Computed values

BaIn2F8 (C2/m, no. 12) by DD-r2SCANH with spin-orbit coupling -> DD-r²SCANH direct–fundamental gap difference Eg,dir − Eg 0.00 eV
double perovskite Sr2YNbO6, V(Nb)^{×} center by r2SCAN -> total magnetic moment change ΔM upon vacancy formation 1 μ_B
Zr5Co4Ni (P4/mmm, no. 123) by r2SCAN -> theoretical band gap Eg 0.00 eV
(011) Ho2TeS2 surface (Immm, no. 71) by r2SCAN -> specific surface energy 0.42 J m-2